{"formula": "ErTaIr₆", "sg": "No. 123", "xc": "r2SCAN meta-GGA", "bulk modulus [GPa]": 279}
{"formula": "TlInO₂(OH)₂", "sg": "No. 6", "xc": "r2SCAN meta-GGA", "bulk modulus [GPa]": 117}
{"formula": "NaLa₂CuGa₂Ta₂O₁₂", "sg": "No. 86", "xc": "r2SCAN meta-GGA", "bulk modulus [GPa]": 185}
{"formula": "Ca₄Bi₂O₉", "sg": "No. 167", "xc": "r2SCAN meta-GGA", "bulk modulus [GPa]": 87}
{"formula": "Nb2WB2", "sg": "P4/mbm", "xc": "r2SCAN meta-GGA", "bulk modulus [GPa]": 286}
{"formula": "Y₅C₂Te₃", "sg": "No. 187", "xc": "r²SCAN+rVV10", "bulk modulus [GPa]": 88}
{"formula": "Ca₂Hf₃O₈", "sg": "No. 12", "xc": "r2SCAN meta-GGA", "bulk modulus [GPa]": 126}
{"formula": "TaCoSi", "sg": "No. 62", "xc": "r2SCAN meta-GGA", "bulk modulus [GPa]": 253}
{"formula": "HoPtAl₂", "sg": "No. 63", "xc": "r2SCAN meta-GGA", "bulk modulus [GPa]": 109}
{"formula": "V₄N", "sg": "No. 152", "xc": "r2SCAN meta-GGA", "bulk modulus [GPa]": 227}
{"formula": "Mg₂Pd₅P₂", "sg": "No. 123", "xc": "DFT (PBEsol)", "bulk modulus [GPa]": 146}
{"formula": "LiZn2InO4", "sg": "R-3m", "xc": "r2SCAN meta-GGA", "bulk modulus [GPa]": 121}
{"formula": "Mn2Fe3B2", "sg": "I41/amd", "xc": "r2SCAN meta-GGA", "bulk modulus [GPa]": 187}
{"formula": "W2C", "sg": "Pbcn", "xc": "r2SCAN meta-GGA", "bulk modulus [GPa]": 353}
{"formula": "Hf₆IrSb₂", "sg": "No. 189", "xc": "r2SCAN meta-GGA", "bulk modulus [GPa]": 138}
{"formula": "Zr8Te", "sg": "P-6m2", "xc": "r2SCAN meta-GGA", "bulk modulus [GPa]": 97}